Calculated properties

| compound | symmetry | case | functional | remark | calculated E_gap [eV] | measured |
|---|---|---|---|---|---|---|
| tetragonal ditantalum silicide (Ta₂Si) | #140 | +3% equibiaxial strain in (100) | r2SCAN | - | 0.0 | unstrained Ta2Si (I4/mcm): band gap = 0 eV (metallic, no gap) |
| MnCd3O4 | Pm-3m | - | r2SCAN | not the ground state | 0.0 | - |
| rhombohedral Hf₃Si₃N₈ | #146 | - | PBE0@PBE | - | 4.8 | - |
| rhombohedral Li₂ZrMoO₆ | #146 | - | GW (G₀W₀@PBE) | - | 4.9 | - |